First-principles data

Formula  Symmetry  Case  Functional  Result
Cd7STe6  R3m  (0001)-plane biaxial strain: -0.5%  DFT-PBEsol  theoretical smallest direct gap 0.314 eV
CuBSSe  Cc  (100)-plane biaxial strain: +0.8%  sX-LDA  theoretical smallest direct gap 2.362 eV; median energy of the optical transitions 6.319 eV
K2CP2  I4/mmm  -  DD-r²SCANH  theoretical smallest direct gap 3.445 eV
Na2ZrSeO6  R-3  (0001) plane strained biaxially by +2%, remaining dimensions unchanged  GLLB-SC  theoretical smallest direct gap 3.702 eV
CaAlSbS  R3m  -  DFT-PBEsol  theoretical smallest direct gap 1.585 eV
NaIn2GaI4  P2/m  -  DFT-HSE06  theoretical smallest direct gap 1.603 eV
Cs2RbKCd4P4  C2/m  (010)-plane biaxial strain: +1%  DFT-HSE06  theoretical smallest direct gap 0.937 eV
Na2AgTl3S6  C2/m  -  DFT-PBEsol  theoretical smallest direct gap 0.266 eV